First-principles data

r2SCAN+rVV10 run on Ga-doped monoclinic Hf0.5Zr0.5O2 (P21/c) with Ga on 6.25% of cation sites and charge-compensating vacancies on 1.56% of O sites, clamped to the polar phase's (001) plane at +3% biaxial strain, in its own lowest orientation, one quasi-random Hf15Zr15Ga2O63 cell finished: average Bader charge of Ga = 1.99 e, average Bader charge of Hf = 2.72 e, average Bader charge of Zr = 2.68 e, average Bader charge of O = -1.35 e
transition-state theory on optB88-vdW//r2SCAN+rVV10 run on amorphous HfO2 surface bearing 6.7 OH groups per nm², reaction O-H* + Hf(NEtMe)4 → O-Hf(NEtMe)3* + HNEtMe (Hf(NEtMe)4 = tetrakis(ethylmethylamido)hafnium) at a full inhibitor layer of acetic acid (bound by AcOH + OH* → C2H3O2* + H2O; 6.7 per nm²), less one molecule per cell,, 1.19 nm² cell, gas at 10 Pa (remark: not checked against measurements; a surface atom is drawn up, over an unknown barrier; crowded by its periodic images; from a constrained structure, not a true saddle; one patch of a glass that a learned potential made; the separated products may be too high; the true top may be higher; with estimated vibrations) finished: common logarithm of the net per-site reaction rate in s⁻¹ at 150 °C, competition from other reactions ignored = -4.3, common logarithm of the net per-site reaction rate in s⁻¹ at 250 °C, competition from other reactions ignored = -4.8, common logarithm of the net per-site reaction rate in s⁻¹ at 350 °C, competition from other reactions ignored = -5.2
ωB97M-V/SMD//B3LYP-D4 run on aqueous cleavage of the Si-O bond of Si(OH)-O at a bridgehead of the cage Si(OSiH2O)3SiH (a cluster model of SiO2) by HF2⁻, 3 further explicit waters, etchant at 1 mol/L, associative path (remark: this method missed its lab check) finished: gas-phase electronic energy term in the Gibbs free energy barrier ΔG‡ at 25 °C = -106.3 kJ mol⁻¹, continuum solvation component of the Gibbs free energy barrier at 25 °C = 77.0 kJ mol⁻¹, zero-point vibrational energy (ZPVE) contribution to the Gibbs energy of activation at 25 °C = 11.4 kJ mol⁻¹, thermal enthalpy part of the Gibbs energy barrier at 25 °C = -0.7 kJ mol⁻¹, contribution of the entropy of activation to ΔG‡ at 25 °C (−TΔS‡) = 59.7 kJ mol⁻¹
rev-vdW-DF2//r2SCAN+rVV10 run on otherwise clean (001) surface of GaAs in the β2(2×4) structure, reaction CH3* + H* → CH4(g) (recombinative desorption) at a threefold atom at the trench's edge and the dimer atom that it bears (Ga-CH3 and As-H), 2.55 nm² cell (remark: not checked against measurements; the surface rearranged as it relaxed) finished: reaction energy with products at infinite separation = -0.17 eV, ΔEr to the adsorbed product state, prior to desorption = -0.34 eV, E_des of the gaseous product = 0.17 eV